DFT results

compound	symmetry	case	observed	functional	remark	result
Zr2Ta2MoC5	Imm2	-	-	HSE	-	density of states within about 0.4 eV of the Fermi level 0.270 states/eV per atom
Cu8In3Sn	Cm	neutral vacancy on the copper sublattice (site 4 of 4), supercell of 36 atoms	-	GGA-PBEsol	-	mean outward shift of the defect site's first shell of neighbours -0.028 Å; largest shift of a host atom 0.071 Å
Mg3MnO4	Pmmm	-	-	GGA-PBEsol	-	largest spin moment on one atom 4.317 μB
rhombohedral perovskite lanthanum gallate	-	lanthanum-site strontium, site fraction 1/8	undoped LaGaO3 (orthorhombic perovskite, Pnma): band gap = 4.4 eV	HSE03	-	calculated widest gap near the Fermi level 5.065 eV; calculated gap between filled and empty levels 0.000 eV; largest spin moment on one atom 0.062 μB
AgCuIn2Te3S	Cm	-	-	r²SCAN	-	mean distance from S to its 4 nearest neighbours 2.477 Å; mean distance from Te to its 4 nearest neighbours 2.756 Å
cadmium metastannate	R3c	-	-	HSE	-	volume 12.3 Å³/atom
MgWRh6	P4/mmm	magnesium-site aluminum, site fraction 1/4	-	HSE	-	density of states within about 0.4 eV of the Fermi level 0.495 states/eV per atom
ordered Si0.25Ge0.75C	Cm	-	-	GGA-PBEsol	-	volume 11.5 Å³/atom
AuNiSb	F-43m	(110) facet, 8.5 Å slab	-	GGA-PBEsol	-	density of states within about 0.2 eV of the Fermi level 0.579 states/eV per atom
Li2H6PtO6	P-3	sheet, 1 layer	-	HSE06+D3	-	electron affinity 0.94 eV
In3GaAl2P6	Cm	neutral Al vacancy (site 1 of 2), 36-atom cell	-	r²SCAN+rVV10	-	net spin moment of the cell 1 μB; largest spin moment on one atom 0.108 μB
FrOsF6	R-3	(11-20) facet, 8.1 Å slab	-	GGA-PBEsol	-	net magnetic moment 0.38 μB/atom
β-beryllium oxide	-	beryllium-site rhodium, site fraction 1/16	-	WC	-	net spin moment of the cell 3 μB; largest spin moment on one atom 2.054 μB
BaCaO2	Pnma	Y substituting for Ba, 1 in 8	-	HSE	-	substitution energy 0.34 eV
Rb2AsOF5	I4mm	(100) surface, 5.9 Å film	-	HSE	-	mean distance to the nearest neighbour 2.003 Å; distance between the film's outermost nuclei 5.108 Å; shortest distance between two atoms 1.654 Å
ScHfCu	P4/nmm	-	-	rev-vdW-DF2	doubtful: it includes the strain energy of another functional's geometry	formation energy -0.14 eV/atom